Computed values

CdSrK2P2 in Pmc21 by r²SCAN+rVV10 shifted to the HSE06 gap => refractive index for 589 nm light polarised parallel to the a-axis 3.17, n_b(589 nm) 3.09, refractive index n in the crystallographic c direction at λ = 589 nm 3.16
C16H13N3O in Pc by r²SCAN+rVV10 shifted to the HSE06 gap => n_b(589 nm) 1.84, refractive index (589 nm, 22° from c) 1.86, 589 nm refractive index along an indicatrix axis inclined at 15° to a 2.10
MnCa2N3 in Cmce by r²SCAN shifted to the HSE06 gap => refractive index for 589 nm light polarised parallel to the a-axis 3.82, n_b(589 nm) 3.09, refractive index n in the crystallographic c direction at λ = 589 nm 3.56
Sr2Al(CO3)F5 in P21/c by r²SCAN shifted to the HSE06 gap => n_b(589 nm) 1.47, 589 nm refractive index along an indicatrix axis inclined at 16° to a 1.54, refractive index (589 nm, 31° from c) 1.55 [lab value: refractive index = 1.527 (stenonite, monoclinic, at 589 nm, single value)]
MnCaCl6 in C2 by r²SCAN+U+rVV10 shifted to the HSE06 gap => 589 nm refractive index along an indicatrix axis inclined at 41° to a 2.23, n_b(589 nm) 2.26, refractive index (589 nm, 20° from c) 2.27
barium hexafluorosilicate in R-3m by r²SCAN shifted to the HSE06 gap => n_o(589 nm) 1.46, refractive index n in the crystallographic c direction at λ = 589 nm 1.48
C22H28CuN2O10 in P-1 by r²SCAN+rVV10 shifted to the HSE06 gap => refractive index at 589 nm in a direction 21° from the b axis 1.53, 589 nm refractive index along an indicatrix axis inclined at 13° to a 1.70, refractive index (589 nm, 28° from c) 1.80
Cs3SbO4 in Pnma by r²SCAN+rVV10 shifted to the HSE06 gap => refractive index for 589 nm light polarised parallel to the a-axis 1.74, n_b(589 nm) 1.74, refractive index n in the crystallographic c direction at λ = 589 nm 1.75
AgPdI3O9 in P-1 by r²SCAN shifted to the HSE06 gap => refractive index at 589 nm in a direction 26° from the b axis 2.08, 589 nm refractive index along an indicatrix axis inclined at 28° to a 2.15, refractive index (589 nm, 44° from c) 2.23
Ti8BaO16 in I-4 by r²SCAN+U shifted to the HSE06 gap => n_o(589 nm) 2.07, refractive index n in the crystallographic c direction at λ = 589 nm 1.90
UTl3F8 in I4/mmm by r²SCAN+U shifted to the HSE06 gap => n_o(589 nm) 1.81, refractive index n in the crystallographic c direction at λ = 589 nm 1.80
SnTlLiSe2 in C2/m by r²SCAN+rVV10 shifted to the HSE06 gap => refractive index at 589 nm normal to the ab plane 3.25, n_b(589 nm) 3.96, refractive index for 589 nm light polarised parallel to the a-axis 4.69
magnesium dichromate in P21 by r²SCAN shifted to the HSE06 gap => RI at 589 nm (almost normal to the bc plane) 2.12, refractive index (589 nm, 7° from c) 2.13, n_b(589 nm) 2.17
IrZnF6 in R-3 by r²SCAN shifted to the HSE06 gap => n_o(589 nm) 1.81, refractive index n in the crystallographic c direction at λ = 589 nm 2.11
AgCaGe2O6 in C2/c by r²SCAN shifted to the HSE06 gap => refractive index at 589 nm in a direction 18° from the b axis 2.11, refractive index (589 nm, 25° from c) 2.32, 589 nm refractive index along an indicatrix axis inclined at 7° to a 2.37
VTl2Cl3F in Immm by r²SCAN+U+rVV10 shifted to the HSE06 gap => refractive index for 589 nm light polarised parallel to the a-axis 2.07, n_b(589 nm) 2.11, refractive index n in the crystallographic c direction at λ = 589 nm 2.09